Computed values

crystal	system	functional	remark	result
a-SiO2 with OH coverage of 4.1 nm⁻²	surface O atom (bonded to Si, and to Si of the adsorbate; 0.4 Å below the adsorbate-free surface's top heavy atom) beside the adsorbed product of the step O-H* + Si2Cl6 → O-Si(SiCl3)Cl2* + HCl (SiCl3 = trichlorosilyl), coverage 0.69 per nm²	PBEsol ΔSCF on r²SCAN+rVV10 geometries	its lab check passed, but had no case like this; one small patch, and a learned potential made the glass; the surface is metastable, as it has a lower form; the product may have lower forms	O 1s XPS binding energy referred to the vacuum level of the surface before adsorption and calibrated to a single measured peak 538.25 eV; O 1s chemical shift referenced to the substrate's own O 1s line 0.09 eV
the gas-phase dissociative ionization e⁻ + Ir(CO)(PMe3) → Ir(PMe3)⁺ + CO + 2 e⁻	-	B2GP-PLYP-D3(BJ)//ωB97X-D3(BJ)	not checked against measurements	0 K thermochemical threshold energy 9.20 eV
bare Pt(111) slab	MoCl5 adsorbed on a full inhibitor layer of acetic acid (bound by AcOH → C2H3O2* + ½ H2; 7.2 per nm²), less one molecule per cell,, 1.67 nm² cell, gas at 10 Pa	transition-state theory on r²SCAN+rVV10	not checked against measurements; each molecule is taken to wait as the bound ion; the adsorbed precursor is ionized, so this holds only at about one per cell; with estimated vibrations	log₁₀ of the equilibrium fractional surface coverage of the undissociated molecule at 400 °C, reactions excluded -1.6
am-In2O3	O atom (bonded to 3 In; 2.69 Å from the defect) at an O vacancy holding one H (charge +1; as H on metal; the missing O was bonded to 4 In; nearest metals In at 2.0 Å, In at 2.5 Å, In at 2.6 Å, In at 3.0 Å and In at 3.7 Å)	LAK on r²SCAN geometries	such values missed their lab check; a learned potential made the glass	C_Q(¹⁷O) 6.05 MHz
gas-phase reaction Ti(NCO)(OMe)3 → Ti(OMe)3 + NCO	-	a collision-limit estimate on PBE0-D3(BJ)	not checked against measurements	upper limit of log10 k∞ (k∞ in s⁻¹) at 200 °C -25.9; upper limit of log10 k∞ (k∞ in s⁻¹) at 300 °C -17.8; upper limit of log10 k∞ (k∞ in s⁻¹) at 400 °C -12.1
gas-phase reaction e + ZrHCl → ZrH + Cl⁺ + 2e	-	B2GP-PLYP-D3(BJ)//ωB97X-D3(BJ)	not checked against measurements; a ground state's spin is unsure	0 K thermochemical threshold energy 18.20 eV
model native oxide of Cu: Cu2O(100), bridging OH coverage 5.6 per nm²	bis(ethylcyclopentadienyl)ruthenium adsorbed on a full inhibitor layer of butanethiol (bound by BuSH + OH* → C4H9S* + H2O; 5.6 per nm²), 1.43 nm² cell	transition-state theory on optB88-vdW//r²SCAN+rVV10	not checked against measurements; crowded by its periodic images; with estimated vibrations	lg(k_des/s⁻¹), molecular desorption, T = 150 °C 10.8; lg(k_des/s⁻¹), molecular desorption, T = 250 °C 12.3
gas-phase reaction Ru(C2H5)Cp(CO)2 → RuCp(CO)2 + C2H5	-	r²SCAN+rVV10//PBE0-D3(BJ)	not checked against measurements	ΔrH(298 K) 206.1 kJ/mol
a-InGaZnO4 (low density, 5.24 g/cc)	Zn atom (neighbours O at 1.91, 1.96, 1.97 and 2.17 Å; nearest metal Zn at 3.02 Å; 2.62 Å from the defect) at interstitial H (charge +1; as a hydroxyl; nearest metals Zn at 2.4 Å, In at 2.6 Å, Zn at 2.6 Å, Zn at 2.8 Å and In at 2.9 Å)	LAK ΔSCF on r²SCAN geometries	not checked against measurements; a learned potential made the glass; without the cell's charged background, about 0.2 eV higher per unit of positive charge	ΔEB(Zn 2p) with respect to the pristine-film Zn average 0.43 eV
H interstitial in 5:1:3 (In:Ga:Zn) amorphous In-Ga-Zn oxide	168-atom sample no. 3	HSE06 (relaxed in HSE06)	a learned potential made the glass; not checked against measurements; the RPA puts such levels lower in energy	depth of the (+1/-1) level below the conduction band edge with each charge state at its most stable site and only the hydride counted at -1 -1.27 eV; E_CBM − ε(+1/-1), each charge state in its own ground-state site -1.00 eV
gaseous cyclo[C(CH3)(SiH3)CHCHCHCH]	10 Pa in 100 Pa of N2	unimolecular rate theory on ωB97M-V//PBE0-D3(BJ)	this method missed its lab check on main-group rates; faster routes may be missing	lg(k_upper / s⁻¹) at 100 °C, one-step unimolecular decomposition, sum over channels -19.6; lg(k_upper / s⁻¹) at 200 °C, one-step unimolecular decomposition, sum over channels -11.4; lg(k_upper / s⁻¹) at 300 °C, one-step unimolecular decomposition, sum over channels -6.1; lg(k_upper / s⁻¹) at 400 °C, one-step unimolecular decomposition, sum over channels -2.3; temperature where the upper bound to the summed rate of one-step unimolecular decomposition pathways equals 0.01 s⁻¹ 410 °C
Si28B6P4O75 model of BPSG with three B and two P for every 14 Si	reaction P-O + H2O → P-OH + H-O of one molecule with one P-O bond, at one 1.58 Å bond picked for a low product, with the attacked P bonded to 4 O, and the leaving O to 1 P and 1 Si at an angle of 122° to the bond	PBE0-D3(BJ) on r²SCAN+rVV10 geometries	not checked against measurements; the glass is a bond-switching model	pre-reactive complex energy relative to the separated reactants (free molecule and empty glass) -0.49 eV